Simulation summary

According to DFT (r2SCAN), tetragonal BaBe2N2 in I4/mcm (at 600 K) has a median speed (heat carriers along the worst direction) of 2.5 km/s and a median lifetime (heat carriers along the worst direction) of 4.2 ps. According to r2SCAN+rVV10, hexagonal Dy6FeTe2 in P-62m has a vibrational free energy (50 K) of 17 meV/atom, a vibrational free energy (100 K) of 10 meV/atom, a vibrational free energy (200 K) of -19 meV/atom, a vibrational free energy (298 K) of -61 meV/atom, a vibrational free energy (600 K) of -232 meV/atom and a vibrational free energy (1000 K) of -519 meV/atom.